According to r2SCAN+rVV10, BiScCrO7 (space group P-3, trigonal) has a shear modulus μ of 27 GPa and a Young's modulus (Y) of 69 GPa.

According to r2SCAN+rVV10, TlBa6Ru4NbO18 (space group P-3m1) has a shear modulus μ of 44 GPa and a Young's modulus (Y) of 110 GPa.